Calculated properties

OH-terminated SiO<sub>2</sub>(101) (α-cristobalite, single silanols, 4.9 OH nm⁻²), etch step (*CH2)SiF3 + HF(g) + NH3(g) → *CH3 + NH3(g) + SiF4(g) (HF breaking the last Si-C back bond, with NH3 as the proton's relay), A<sub>cell</sub> = 1.63 nm² by HSE06-D3(BJ)//r²SCAN+rVV10 with a CCSD(T) cluster correction (remark: not checked against measurements; a proton is already shared or passed in the adsorbed state) => co-adsorption energy of the two reactant molecules (negative if bound) -1.40 eV
NH<sub>2</sub>/NH-terminated β-Si<sub>3</sub>N<sub>4</sub>(0001) (6.0 NH<sub>2</sub>/nm², 6.0 NH/nm²), etch step (*N)2(*NH)GeF + HF(g) + H2O(g) → (*N)2GeF2···*NH2 + H2O(g) (HF adding across the Ge-N back bond (to *NH), with H2O as the proton's relay; Ge in place of the reacting Si atom), A<sub>cell</sub> = 1.50 nm² by r²SCAN+rVV10 (remark: not checked against measurements; a proton is already shared or passed in the adsorbed state) => co-adsorption energy of the two reactant molecules (negative if bound) -1.40 eV